* stannite GaZn2CuSe4 (space group I-42m): DFT-r2SCAN calculated EP at the smallest direct gap 2.46 eV
* Zn4NiPr (space group P-6m2): linear response in r2SCAN EPC constant λ 0.54
* (011)-oriented SnZnHf5Sb2 surface (space group Cmcm): DFT-r2SCAN electron work function 3.88 eV
* AlGaAg2Se2S2 (space group C2): DFT-r2SCAN κL along a at 300 K (BTE, r2SCAN) 0.66 W/m·K, phonon thermal conductivity along b at 300 K from r²SCAN Boltzmann transport calculations 0.48 W/m·K, κph ∥ c (300 K, BTE, r2SCAN) 0.72 W/m·K, κ-weighted median phonon MFP (r2SCAN, BTE, 300 K) 3.4 nm, average lattice thermal conductivity κL at 300 K without isotope scattering (Boltzmann transport equation, r2SCAN) 0.58 W/m·K, fractional four-phonon contribution to the inverse lifetime of heat-carrying phonons at 300 K from Boltzmann transport theory at the r2SCAN level 24.3 %